{"formula": "La2TiP2N6", "sg": "R-3m", "xc": "r2SCAN meta-GGA", "electrons per atom (filled shells, P 3p)": 1.6, "band centre from the valence band top (filled shells, P 3p) [eV]": -6.03, "electrons per atom (filled shells, N 2p)": 4.2, "band centre from the valence band top (filled shells, N 2p) [eV]": -3.52}
{"formula": "palladium gallium phosphide Pd₈Ga₂P", "sg": "C2/m", "xc": "r2SCAN meta-GGA", "electrons per atom (filled shells, Pd 4d)": 9.3, "band centre from the Fermi level (filled shells, Pd 4d) [eV]": -2.98, "electrons per atom (filled shells, Ga 4s)": 1.2, "band centre from the Fermi level (filled shells, Ga 4s) [eV]": -7.08, "electrons per atom (filled shells, Ga 4p)": 2.1, "band centre from the Fermi level (filled shells, Ga 4p) [eV]": -3.80}